First-principles data

According to the Bethe-Salpeter equation for an X-ray absorption spectrum (on r2SCAN's bands), F6 N1 O2 P1 [C2/m] has a N K-edge XANES first-peak cross section (BSE) of 15.235 Mb.
According to the Bethe-Salpeter equation for an X-ray absorption spectrum (on r2SCAN's bands), F7 H4 N1 [P1] has a N K-edge XANES first-peak cross section (BSE) of 25.965 Mb.